Substitutional nitrogen on the carbon site (N_C) (next to 3 Nb and 3 Ta) in vanadium niobium tantalum carbide VNb₂TaC₄ in R3̄m, rhombohedral (1 out of 16) was studied in r2SCAN, where its lattice parameter a equals 3.117 Å, its unit-cell edge length c equals 30.33 Å, its ⟨dNN⟩ (dopant site, 6-fold coordination) equals 2.270 Å and its ΔV/V (per-atom volumes) equals -0.228 %.
Within PBEsol, the Cr-Rh-Ni compound CrRhNi₂ in P4/mmm, tetragonal is found to have a lattice parameter a of 3.565 Å and a unit-cell edge length c of 3.623 Å.
Within HSE06, RbAgH2Br4 in I222 is found to have a lattice parameter a of 6.301 Å, a b-axis length of 8.325 Å, a unit-cell edge length c of 9.011 Å, a D_calc of 3.618 g/cm3, a mean NN distance of 2.067 Å and a shortest interatomic distance d_min of 1.704 Å.
Within r2SCAN, the scandium lead zirconium oxide Sc₂PbZrO₆ in R3, rhombohedral is found to have a lattice parameter a of 5.565 Å and a unit-cell edge length c of 14.62 Å.
Within r2SCAN, InAl3PAs3 in Pm is found to have a lattice parameter a of 8.104 Å, a b-axis length of 4.051 Å and a unit-cell edge length c of 11.47 Å.
Substitutional hafnium on the vanadium site (Hf_V) in tetragonal zircon bismuth vanadate (with 25% hafnium) was studied in r2SCAN, where its lattice parameter a equals 7.303 Å, its unit-cell edge length c equals 6.539 Å, its ⟨dNN⟩ (dopant site, 4-fold coordination) equals 1.939 Å and its ΔV/V (per-atom volumes) equals 1.517 %.
the Sr-Pd-Ag compound Sr₂PdAg in P2₁/m, monoclinic was studied in r2SCAN, where its lattice parameter a equals 6.253 Å, its b-axis length equals 4.626 Å, its unit-cell edge length c equals 8.638 Å, its D_calc equals 5.523 g/cm3, its mean NN distance equals 3.036 Å and its β (conventional cell) equals 110.4 °.
Substitutional germanium on the phosphorus site (GeP) in copper selenophosphate in I4̄2m, tetragonal (1 out of 4) was studied in r2SCAN, where its lattice parameter a equals 5.497 Å, its unit-cell edge length c equals 10.92 Å, its ⟨dNN⟩ (dopant site, 4-fold coordination) equals 2.390 Å and its ΔV/V (per-atom volumes) equals 0.824 %.
La substituting for Y in YRu2GeC in Cmcm (16.7% La) was studied in r2SCAN, where its lattice parameter a equals 3.900 Å, its b-axis length equals 11.10 Å, its unit-cell edge length c equals 7.268 Å, its ⟨dNN⟩ (dopant site, 4-fold coordination) equals 2.786 Å and its ΔV/V (per-atom volumes) equals 1.139 %.
Within PBEsol, the yttrium iron carbide Y₂FeC₄ in Ibam, orthorhombic is found to have a lattice parameter a of 7.407 Å, a b-axis length of 9.538 Å and a unit-cell edge length c of 4.975 Å.
Substitutional germanium on the silicon site (GeSi) (3-fold site) in cerium cobalt silicide CeCoSi₂ in Cmcm, orthorhombic (1 out of 16) was studied in r2SCAN, where its lattice parameter a equals 4.057 Å, its b-axis length equals 16.38 Å, its unit-cell edge length c equals 4.016 Å, its ⟨dNN⟩ (dopant site, 3-fold coordination) equals 2.414 Å and its ΔV/V (per-atom volumes) equals 0.453 %.
Substitutional magnesium on the germanium site (MgGe) in pyrite-type GeN₂ (with 12.5% magnesium) was studied in r2SCAN, where its lattice parameter a equals 4.717 Å, its ⟨dNN⟩ (dopant site, 6-fold coordination) equals 2.106 Å and its ΔV/V (per-atom volumes) equals 2.161 %.
Substitutional tin on the germanium site (SnGe) in cesium hexafluorogermanate in Fm3̄m, cubic (1 out of 4) was studied in r2SCAN, where its lattice parameter a equals 9.009 Å, its ⟨dNN⟩ (dopant site, 6-fold coordination) equals 1.982 Å and its ΔV/V (per-atom volumes) equals 1.392 %.
Within r2SCAN, the copper zinc indium selenide Cu₂ZnIn₂Se₅ in Cm, monoclinic is found to have a lattice parameter a of 21.27 Å, a b-axis length of 4.104 Å, a unit-cell edge length c of 5.762 Å, a D_calc of 5.602 g/cm3, a mean NN distance of 2.454 Å and a β (conventional cell) of 105.7 °.
Within r2SCAN, the Y-Hf-Ir compound YHfIr₂ in P4/mmm, tetragonal is found to have a lattice parameter a of 3.215 Å and a unit-cell edge length c of 7.219 Å.
the vanadium tantalum niobium carbide VTa₃NbC₅ in R3m, rhombohedral was studied in r2SCAN, where its lattice parameter a equals 3.127 Å and its unit-cell edge length c equals 38.01 Å.
Within r2SCAN, substitutional lead on the antimony site (PbSb) in Li₂RbSbBr₆ in R3̄, rhombohedral (1 out of 4) is found to have a lattice parameter a of 6.946 Å, a unit-cell edge length c of 24.91 Å, a ⟨dNN⟩ (dopant site, 6-fold coordination) of 2.872 Å and a ΔV/V (per-atom volumes) of 0.271 %.
Substitutional silver on the palladium site (AgPd) (next to 6 Cd and 3 Gd) in Gd-Pd-Cd compound GdPdCd in P31m, trigonal (1 out of 9) was studied in PBEsol, where its lattice parameter a equals 7.570 Å, its unit-cell edge length c equals 3.882 Å, its ⟨dNN⟩ (dopant site, 9-fold coordination) equals 2.888 Å and its ΔV/V (per-atom volumes) equals 0.571 %.
Within r2SCAN, the Ti-Mo compound Ti₃Mo₁₃ in Amm2, orthorhombic is found to have a lattice parameter a of 6.301 Å, a b-axis length of 8.889 Å and a unit-cell edge length c of 8.925 Å.
Within r2SCAN, the yttrium manganese silicide YMnSi in Pnma, orthorhombic is found to have a lattice parameter a of 6.984 Å, a b-axis length of 4.123 Å and a unit-cell edge length c of 8.001 Å.
Within r2SCAN, strontium indate in Fd3̄m, cubic is found to have a lattice parameter a of 9.470 Å.
Mo₃WS₃Se₅ in Cm, monoclinic was studied in r2SCAN+D3(BJ), where its lattice parameter a equals 26.26 Å, its b-axis length equals 3.252 Å and its unit-cell edge length c equals 5.626 Å.
Substitutional magnesium on the indium site (MgIn) (site 2 of 4) in indium gallium aluminum antimonide In₄GaAlSb₆ in Pmm2, orthorhombic (1 out of 8) was studied in r2SCAN, where its lattice parameter a equals 5.471 Å, its b-axis length equals 5.881 Å, its unit-cell edge length c equals 9.664 Å, its ⟨dNN⟩ (dopant site, 8-fold coordination) equals 3.091 Å and its ΔV/V (per-atom volumes) equals -1.078 %.
Within r2SCAN, GaIn₅As₂Sb₄ in P1, triclinic is found to have a lattice parameter a of 4.484 Å, a b-axis length of 8.980 Å and a unit-cell edge length c of 9.994 Å.